Simulation summary

* rhombohedral ordered Sc<sub>0.5</sub>Ga<sub>0.5</sub>N (space group No. 166), (10-10) surface plane, 4.5 Å film: DFT-PBEsol (remark: doubtful: the gap is so narrow that the bands may be crossed or inverted) calculated E<sub>g</sub>^dir 0.058 eV
* GeSi2 (space group P21/m), (010) surface, 7.8 Å film, hydrogen-capped: DFT-PBEsol calculated E<sub>g</sub>^dir 1.124 eV
* monoclinic Ga1 In1 Se3 (space group No. 11), two-dimensional structure, 2 layers: HSE06+D3(BJ) calculated E<sub>g</sub>^dir 1.949 eV
* SnPtO4 (space group C2/m), sheet, 2 layers: HSE06+D3 calculated E<sub>g</sub>^dir 3.889 eV
* orthorhombic S2 Se1 Zn3 (space group No. 36), (110) surface plane, 3.8 Å film: hybrid DFT (HSE06) calculated E<sub>g</sub>^dir 4.092 eV
* K2PtSb2 (space group Cmcm), (100) surface, 6.9 Å film: hybrid DFT (HSE06) (remark: doubtful: the cells may differ in a second way, such as a distortion that only some of them made, so their differences needn't come from the stated change) calculated E<sub>g</sub>^dir 1.561 eV
* Ag2 Cl3 Rb1, (010)-oriented film, about 8 Å thick (on the ordered crystal's own axes), with Na for the outermost Ag: HISS calculated E<sub>g</sub>^dir 5.200 eV
* monoclinic As1 Sb1 Te3 (space group No. 12), two-dimensional structure, 2 layers: optB86b-vdW calculated E<sub>g</sub>^dir 0.412 eV
* tetragonal Br2 Cl2 Cs2 Pb1 (space group No. 139), (100) surface plane, 5.6 Å film: HISS calculated E<sub>g</sub>^dir 4.733 eV
* tetragonal N2 O1 Zr2 (space group No. 139), (100) surface plane, 8.0 Å film: DFT (LDA) calculated E<sub>g</sub>^dir 2.570 eV
* cadmium silicon phosphide chalcopyrite: HISS+SOC calculated E<sub>g</sub>^dir 2.278 eV [experimental value: smallest direct gap = 2.65 eV (298 K)]
* trigonal As2 K2 Pb1 Sn1 (space group No. 156), (11-20) surface plane, 6.3 Å film: hybrid DFT (HSE06) calculated E<sub>g</sub>^dir 0.944 eV